Formula, Symmetry, System, Functional, Result
alpha-quartz SiO2, P3221, "S on O's site next to S on O's site, charge +2, atom: O with 2 Si at 1.58 to 1.64 Å, 3.1 Å from the defect", r²SCAN, ground-state q_Bader(O) -1.60 e; shift in the QTAIM atomic charge of O from its value in the defect-free crystal 0.02 e
alpha-Al2O3, R-3c, "interstitial O, charge 0", r²SCAN, Bader charge of one O atom 2.8 Å from the defect center -1.67 e; Bader charge of one O atom 3.0 Å from the defect center -1.67 e; Bader charge of one O atom 3.2 Å from the defect center -1.67 e
ordered Hf0.5Zr0.5O2, Pc, "Sb-on-Hf substitution (SbHf), polar orthorhombic phase, Hf and Zr in alternate (001) planes, charge -1", r²SCAN, Bader charge of one O atom 4.7 Å from the defect center -1.32 e
baddeleyite-type hafnium(IV) oxide, -, "C-on-O substitution (CO), charge +4, on the O site with 3 Hf at 2.04 to 2.14 Å", r²SCAN, Bader charge of one O atom 3.7 Å from the defect center -1.30 e; Bader charge of one O atom 3.8 Å from the defect center -1.35 e; Bader charge of one O atom 4.4 Å from the defect center -1.31 e; Bader charge of one O atom 4.5 Å from the defect center -1.32 e